Computed values

DFT-r2SCAN run on La2Zn17 intermetallic [R-3m] finished: r2SCAN electron-phonon resistivity at 300 K in the lowest-resistivity direction = 19.03 μΩ-cm, resistivity anisotropy ρ_max/ρ_min (r2SCAN) = 1.11, r2SCAN electron-phonon resistivity at 77 K in the Ziman approximation = 3.66 μΩ-cm, temperature coefficient of resistivity (TCR) due to electron-phonon scattering at 300 K, calculated with r2SCAN = 0.352 % per K, Drude transport lifetime τtr at T = 300 K = 14.5 fs, ħω_p (r²SCAN) = 4.07 eV
DFT-r2SCAN run on ScZr2N3 (scandium zirconium nitride) [P63mc] finished: r2SCAN electron-phonon resistivity at 300 K in the lowest-resistivity direction = 23.80 μΩ-cm, resistivity anisotropy ρ_max/ρ_min (r2SCAN) = 1.49, r2SCAN electron-phonon resistivity at 77 K in the Ziman approximation = 1.66 μΩ-cm, temperature coefficient of resistivity (TCR) due to electron-phonon scattering at 300 K, calculated with r2SCAN = 0.486 % per K, Drude relaxation time at 300 K (r2SCAN) = 23.3 fs, ħω_p (r²SCAN) = 2.63 eV
DFT-r2SCAN run on Hf3Be2C4 [R-3m] finished: r2SCAN electron-phonon resistivity at 300 K in the lowest-resistivity direction = 13.11 μΩ-cm, resistivity anisotropy ρ_max/ρ_min (r2SCAN) = 1.60, r2SCAN electron-phonon resistivity at 77 K in the Ziman approximation = 0.99 μΩ-cm, phonon-limited temperature coefficient of resistivity α (300 K) = 0.528 % per K, Drude relaxation time at 300 K (r2SCAN) = 24.8 fs, ħω_p (r²SCAN) = 3.63 eV